Computed values

At the HSE06@PBE level, ilmenite CdSnO₃ (R3̄, #148) (uniaxial [0001] strain of +2.4%) shows a calculated minimum direct band gap of 2.697 eV. Experiment gives unstrained CdSnO3 (ilmenite, R-3) a band gap of 3.07 eV.
At the PW91 level, GeSi3 (P3m1) shows a calculated minimum direct band gap of 0.617 eV.